{"compound": "MgSc3Ru2", "space_group": "No. 123", "method": "r2SCAN meta-GGA", "density of states within about 0.2 eV of the Fermi energy [states/eV per atom]": 0.613, "isotropically averaged Drude plasma energy [eV]": 4.729, "ab-plane unscreened plasma frequency [eV]": 4.576, "ħω_p,c [eV]": 5.023, "ρ × λ (directional average) [10⁻¹⁶ Ω m²]": 12.34, "bulk resistivity × MFP, basal plane [10⁻¹⁶ Ω m²]": 12.83}
{"compound": "TaGe2", "space_group": "No. 70", "method": "vdW-DF2", "density of states within about 0.2 eV of the Fermi energy [states/eV per atom]": 0.413}
{"compound": "NiRu3", "space_group": "C2/m", "method": "r2SCAN meta-GGA", "density of states within about 0.2 eV of the Fermi energy [states/eV per atom]": 1.135, "mean carrier speed at the Fermi energy [10⁵ m/s]": 4.042}
{"compound": "Cu2AlSi", "space_group": "Fm-3m", "method": "HSE06 hybrid DFT", "remark": "doubtful", "density of states within about 0.2 eV of the Fermi energy [states/eV per atom]": 0.424, "mean carrier speed at the Fermi energy [10⁵ m/s]": 9.968}
{"compound": "Ta3Hg", "space_group": "No. 223", "method": "GGA-PBEsol", "density of states within about 0.2 eV of the Fermi energy [states/eV per atom]": 1.547}
{"compound": "HfCuGa2", "space_group": "No. 123", "system": "with the lattice vectors of TaCuGa2", "method": "HSE06 hybrid DFT", "density of states within about 0.2 eV of the Fermi energy [states/eV per atom]": 0.224, "mean carrier speed at the Fermi energy [10⁵ m/s]": 8.909}
{"compound": "AuPd3", "space_group": "No. 139", "system": "with the lattice vectors of AuCu3", "method": "AM05", "density of states within about 0.2 eV of the Fermi energy [states/eV per atom]": 1.283, "mean carrier speed at the Fermi energy [10⁵ m/s]": 3.152}
{"compound": "ScNb2Zn6", "space_group": "No. 191", "method": "GGA-PBEsol", "density of states within about 0.2 eV of the Fermi energy [states/eV per atom]": 0.656, "G_VRH [GPa]": 81.27, "E_Hill [GPa]": 201.1, "elastic modulus C11 [GPa]": 246.7, "elastic modulus C12 [GPa]": 72.40, "elastic modulus C13 [GPa]": 77.80}
{"compound": "ZrS", "space_group": "No. 129", "method": "WC", "density of states within about 0.2 eV of the Fermi energy [states/eV per atom]": 0.666}
{"compound": "TiNbZn", "space_group": "Imm2", "system": "on the lattice of TiNbAl", "method": "r2SCAN meta-GGA", "density of states within about 0.2 eV of the Fermi energy [states/eV per atom]": 0.652, "mean carrier speed at the Fermi energy [10⁵ m/s]": 3.469, "isotropically averaged Drude plasma energy [eV]": 3.712, "ρ × λ (directional average) [10⁻¹⁶ Ω m²]": 14.27}
{"compound": "HfCu4Au", "space_group": "No. 216", "method": "GGA-PBEsol", "density of states within about 0.2 eV of the Fermi energy [states/eV per atom]": 0.526, "G_VRH [GPa]": 78.64, "E_Hill [GPa]": 205.6, "elastic modulus C11 [GPa]": 271.4, "elastic modulus C12 [GPa]": 130.8, "elastic modulus C44 [GPa]": 84.77}
{"compound": "ordered NbSe0.75S0.25", "space_group": "No. 187", "system": "at 5 gigapascals", "method": "HSE12s+SOC", "remark": "doubtful: the average over energy may be far from the value at the Fermi level itself, and can even change the other way", "density of states within about 0.2 eV of the Fermi energy [states/eV per atom]": 0.409}